Computed values

When W₄Ni₉ [R3̄m] is calculated with DFT-PBEsol, the frequency of the lowest Γ-point optical mode (negative values denote imaginary frequencies) is 79.08 cm-1. We ran DFT-PBEsol on V3Mn2Al2 [R-3m] and found that its frequency of the lowest Γ-point optical mode (negative values denote imaginary frequencies) is 191.1 cm-1. We ran PET-MAD-S 1.6 (machine-learned potential) on MgHg₃S₃Se [R3m] and found that its frequency of the lowest Γ-point optical mode (negative values denote imaginary frequencies) is 21.39 cm-1. We ran DFT-PBEsol on HfTi₂Sb [Cmcm] and found that its frequency of the lowest Γ-point optical mode (negative values denote imaginary frequencies) is 50.14 cm-1. We ran MACE-MPA-0 (machine-learned potential) on InNiF₆ [R3̄] and found that its frequency of the lowest Γ-point optical mode (negative values denote imaginary frequencies) is 104.0 cm-1. When MgTi₂Mo [P4/mmm] is calculated with DFT-PBEsol, the frequency of the lowest Γ-point optical mode (negative values denote imaginary frequencies) is 130.2 cm-1. We ran DFT-PBEsol on V2NiCu [P4/mmm] and found that its frequency of the lowest Γ-point optical mode (negative values denote imaginary frequencies) is 147.1 cm-1. We ran SevenNet-0 (machine-learned potential) on Ti₃IrCo₂ [P3̄m1] and found that its frequency of the lowest Γ-point optical mode (negative values denote imaginary frequencies) is -58.39 cm-1. We ran DFT-PBEsol on SrCaGe [P6̄2m] and found that its frequency of the lowest Γ-point optical mode (negative values denote imaginary frequencies) is 74.28 cm-1. When CsY2TlSe4 [P-6m2] is calculated with DFT-PBEsol, the frequency of the lowest Γ-point optical mode (negative values denote imaginary frequencies) is 37.47 cm-1, the direction-averaged optical dielectric constant is 7.003, the orientationally averaged refractive index in the long-wavelength limit is 2.646 and the birefringence (ne − no) is -0.089. When Co₃Pt₄Ni₂ [C2/m] is calculated with EAM (force field), the frequency of the lowest Γ-point optical mode (negative values denote imaginary frequencies) is 67.42 cm-1. When Ga2AlAs3 [C2] is calculated with PET-OMAD-S+D3(BJ) (machine-learned potential), the frequency of the lowest Γ-point optical mode (negative values denote imaginary frequencies) is 66.71 cm-1. When ordered Mg₁.₅Zn₀.₅In [P4/mmm] is calculated with MACE-MPA-0 (machine-learned potential), the frequency of the lowest Γ-point optical mode (negative values denote imaginary frequencies) is 44.57 cm-1. We ran DFT-PBEsol on PdPt₂Sb₂ [R3̄m] and found that its frequency of the lowest Γ-point optical mode (negative values denote imaginary frequencies) is 75.95 cm-1. When Ba5Mg [C2/m] is calculated with MACE-MPA-0 (machine-learned potential), the frequency of the lowest Γ-point optical mode (negative values denote imaginary frequencies) is 26.39 cm-1. We ran DFT-PBEsol on Y₂HfN₃ [I4/mmm] and found that its frequency of the lowest Γ-point optical mode (negative values denote imaginary frequencies) is 143.5 cm-1.